First-principles data

- freestanding (111)-oriented film of cubic ZrO₂ (P4̄3m, 5 cation layers thick), in-plane lattice relaxed, with areas as cut, bare, held to its symmetry: r2SCAN+rVV10 (remark: not checked against measurements; keeps its phase only while its symmetry is held; the k-mesh can miss a band edge) ionization potential (IP) at the face with the higher vacuum level 7.40 eV, IP (surface with the lower vacuum level) 7.29 eV, electron affinity referenced to the higher of the slab's two vacuum levels 3.12 eV, EEA on the low-vacuum-level side of the slab 3.01 eV, theoretical bandgap (counting any surface states) 4.3 eV
- a-SiO₂ with a surface OH coverage of 4.1 per nm², MoO2Cl2 adsorbed on a full inhibitor layer of 1,2,4-triazole (bound by triazole + OH* → C2H2N3* + H2O; 3.4 per nm²), 1.45 nm² cell: optB88-vdW//r2SCAN+rVV10 (remark: not checked against measurements; one patch of a glass that a learned potential made; the slab has a lower form) molecular ΔE_ads (negative for binding) -1.10 eV
- adsorbed Cu monomer on the half-monolayer (2×1) phase of O on Mo(110) (O in threefold hollow sites), unreacted with the surface: RPBE (remark: the same calculation in r2SCAN+rVV10 missed its lab check) single-atom adsorption strength relative to the gas-phase atom (higher = more strongly bound) 2.15 eV
- Mg–Os pair (neutral atoms, isolated), lowest electronic state found, classical scattering by the repulsive part of the potential, by centre-of-mass energy: scalar-relativistic r2SCAN (remark: not checked against measurements) elastic momentum-transfer cross section Qm at 100 eV 3.76 Å², elastic momentum-transfer cross section Qm at 300 eV 2.29 Å², elastic momentum-transfer cross section Qm at 1000 eV 1.18 Å², elastic momentum-transfer cross section Qm at 3000 eV 0.592 Å²
- 2H-tungsten diselenide (space group P6₃/mmc), silicon replacing selenium (Si_Se): r2SCAN+rVV10 with HSE06 band edges (0/-) defect level above the top of the valence band 0.54 eV, (0/-) defect level below the bottom of the conduction band 0.97 eV
- Hf₀.₅Zr₀.₅O₂:Gd (Pca2₁, 6.25% cation-site substitution, 1.56% of O sites vacant for charge balance), (111) film at -2% biaxial strain, one quasi-random Hf15Zr15Gd2O63 cell, single domain, axis 1 the long one and 3 along the polarization as counted from fluorite: GGA-PBEsol (remark: not checked against measurements) piezoelectric strain coefficient d33,f of a clamped thin film, normal to the film plane -3.72 pm/V
- dissociation of adsorbed CH₃C(O)CH₂O into adsorbed CH₃C(CH₂)O and O on Cu(111): rev-vdW-DF2 (remark: this method missed its lab check) energy barrier for the surface reaction from the adsorbed initial state 0.99 eV
- 2L-PtS₂ (antiparallel, AbC AcB → AbC BaC sliding), at -4% biaxial strain, sites lettered from the bottom, anions in capitals: optB86b-vdW (remark: the same calculation in r2SCAN+rVV10 missed its lab check; sensitive to the choice of valence shells) shear DW width (FK model) 3.12 nm